DFT results

Crystal  Space group  Method  E_form [eV atom⁻¹]  lab value
Ta2NbMoC2  P3m1  PET-OMAD-S (machine-learned potential)  -0.51  -
Ge3 S2 Se2 Sn1  Pm, monoclinic  rev-vdW-DF2  -0.37  -
Ga1 Nb1 O6 Sn2  P4/mmm, tetragonal  DFT-PBE  -1.77  -
ZrN  P-6m2  LAK  -1.44  ZrN (Fm-3m): formation enthalpy = -355.28 kJ/mol (298 K)